First-principles data

formula; symmetry; method; volume per atom [A^3/atom]
ZrNbRu2; Fm-3m; GGA-PBEsol; 16.1
Ba2MgAu; P4/mmm, no. 123; PET-OMat-S (machine-learned potential); 36.9